DFT results

| crystal | symmetry | method | calculated band gap [eV] |
|---|---|---|---|
| AlBP2 | Pmn2_1 | DFT-LDA | 0.55 |